crystal  theory  remark  result
Na2Se(111)/InP(111)B interface, coincidence cell 2  r2SCAN+rVV10  -  work of separation 0.730 J/m²; shortest distance across 2.65 Å; interface dipole -1.85 eV
I41/amd Sn(100) on P4/mmm TaRu(101), fit 3  r2SCAN+rVV10  -  work of separation 2.72 J/m²; shortest distance across 2.79 Å; contact potential -0.696 eV
NbSb2(001)/BaMoO4(101) interface, coincidence cell 2  r2SCAN+rVV10  this method failed a lab check: work of separation  work of separation 1.15 J/m²
Si(100)/WO3(001) interface  r2SCAN+rVV10  -  work of separation 1.57 J/m²; shortest distance across 1.66 Å; interface dipole -1.05 eV